{"compound": "platinum cadmium antimonide (PtCdSb3)", "space_group": "I4mm", "system": "two-dimensional (2D) nanosheet, 1-layer slab", "method": "PBE+D3(BJ)", "remark": "doubtful", "electron work function [eV]": 4.33}